Computed values

Q: What does CCSD(T) with measured sublimation enthalpies give for the reaction Rh(C2H4)2(acac)(g) + 19/2 O3(g) → Rh(s) + 2 C2H4(g) + 3 CO2(g) + 2 CO(g) + 19/2 O2(g) + 7/2 H2O(g) (acac: acetylacetonate)?
A: The reaction enthalpy at 298 K is -33.91 eV.

Task: estimate the ωB97M-V with measured sublimation enthalpies result for the reaction Mo((CH3)3CN)2Cl2(g) + 5 HCOOH(g) → Mo(s) + 2 CH3CN(g) + 9 HCHO(g) + 2 HCl(g) + H2O(g) (remark: this method missed its lab check).
Answer: reaction enthalpy at 298 K 9.83 eV